With r2SCAN on HSE06 geometries, we obtain for a zirconium–oxygen divacancy (v<sub>Zr</sub>–v<sub>O</sub>) in monoclinic ZrO<sub>2</sub> in P2<sub>1</sub>/c (charge -3, spin 1/2, on the O site with 3 Zr at a mean 2.09 Å, about C1 symmetry, nucleus: Zr with 7 O at 2.06 to 2.28 Å, 3.39 Å from the atom with the most spin) (remark: hardly checked against measurements for such a metal; much of the isotropic part may be the PAW potential's error; the isotropic part is numerically unsure by about 3 MHz; the orbital term is left out, and may be large; the isotropic part lacks core polarization; in a test radical the isotropic part was over 25% off the all-electron value) an isotropic ⁹¹Zr HFCC of -8.32 MHz.